DFT results

Q: What does HSE06 give for the (001) surface of AgInAl4Te8 (space group C2) (ending in half a plane of Te over Te and AgAl, from the bulk band edges)?
A: The E_vac − E_CBM is 4.89 eV.

Task: estimate the HSE06 result for the (10-11) surface of LaF3 (space group P63/mmc) (ending in F over 2 F, from the bulk band edges).
Answer: E_vac − E_CBM 0.21 eV